[r²SCAN] the Si adatom on Si-terminated C49 TiSi2(021), ideal cut (remark: not checked against measurements; a lower path may exist; another, rearranged cut of this plane is lower; this ideal face wouldn't be stable in equilibrium): effective attempt frequency ν* (Vineyard) for migration across [100] = 4.1 THz, imaginary frequency at the top of the migration barrier across [100], given as a positive number = 2.7 THz
[r²SCAN] Ti vacancy on the Si/Ti-terminated (010) surface of FeB-type TiSi, ideal truncation of the bulk crystal (remark: not checked against measurements; may include the magnetism of the slab's underside; uses lower magnetic states in which it wasn't relaxed; this ideal face wouldn't be stable in equilibrium): effective attempt frequency ν* (Vineyard) for migration across [001] = 88 THz, imaginary frequency at the top of the migration barrier across [001], given as a positive number = 2.0 THz